pristine cobalt (0001) substrate, Hf atom (bonded to 10 C and 2 Cl, and to 2 Co of the surface) of intact adsorbed HfCp2Cl2, coverage 1.19 per nm² by r2SCAN+rVV10 → smallest bond length d(Hf–C) 2.49 Å, largest bond length d(Hf–C) 2.55 Å, smallest bond length d(Hf–Cl) 2.65 Å, largest bond length d(Hf–Cl) 2.68 Å, shortest adsorbate–surface Hf–Co distance 3.04 Å, longest Hf–Co bond length to the surface 3.07 Å